DFT results

With r²SCAN, we obtain for β-sodium metagallate a shear modulus of 35 GPa and a Young's modulus of 91 GPa. Calculations on ramsdellite manganese(IV) oxide with r²SCAN yield a shear modulus of 87 GPa and a Young's modulus of 219 GPa. With r²SCAN, we obtain for CeNiSb (space group F-43m) a shear modulus of 45 GPa and a Young's modulus of 114 GPa. With r²SCAN, we obtain for tetragonal SnZn2Ti (space group P4/mmm) a shear modulus of 64 GPa and a Young's modulus of 161 GPa.